Simulation summary

Crystal, Space group, System, Functional, Work function [eV]
SnTe₂, "P-3m1, no. 164", (01-11) surface, r2SCAN, 5.4
SrCu2Sb2, P4/nmm, (100) surface, r2SCAN+rVV10, 4.1
ThRh₂In₂, "Cmc2₁, no. 36", (130) surface, r2SCAN+rVV10, 3.9
WMoB, "Fmmm, no. 69", (101) surface, r2SCAN, 4.0
MnFeSi₂, "P2₁, no. 4", (100) surface, r2SCAN, 4.5
ErWC2, Pnma, (103) surface, r2SCAN, 3.5
Ti₄Al₂ON, "P-3m1, no. 164", (10-11) surface, r2SCAN, 4.0
Zr₂NiAl₃, "R-3m, no. 166", (12-32) surface, r2SCAN, 3.9
Sc₂BiTe, "Pbcm, no. 57", (211) surface, r2SCAN, 2.9
Sr₂LuPt₇P₃, "I-4m2, no. 119", (114) surface, r2SCAN, 4.1
In5Bi3, I4/mcm, (114) surface, LDA, 4.3
AuPb, "P6₃/mmc, no. 194", (10-11) surface, r2SCAN, 3.9
Ga₁₁Se₁₆, "P-4m2, no. 115", (111) surface, r2SCAN, 5.1
Ni₃PtSi₄, "P2₁/m, no. 11", "(012) surface, spin polarization neglected", r2SCAN, 4.8
Hf₂Sb₃Te, "Pnnm, no. 58", (011) surface, r2SCAN+rVV10, 4.7
Chevrel-phase Mo₃Te₄, -, (11-23) surface, r2SCAN, 5.2
In₅Bi₂Te, "I4/mcm, no. 140", (310) surface, r2SCAN+rVV10, 4.3
Sc4NiAu3, P4/mmm, "(110) surface, no spin", r2SCAN, 3.6
NiCu₂Zn, "P4/mmm, no. 123", "(221) surface, spin polarization neglected", r2SCAN, 4.6
LiSn₄Se₅, "I4/m, no. 87", (001) surface, r2SCAN+rVV10, 4.6
ScTe₅, "Cmcm, no. 63", (021) surface, r2SCAN+D4, 5.3
TaMo₂Be₂, "P4/mbm, no. 127", (101) surface, r2SCAN, 4.0
Mn3Pd7, C2/m, (40-1) surface, r2SCAN, 4.4
TcCoGe4, I4/mcm, "(101) surface, no spin", r2SCAN, 4.4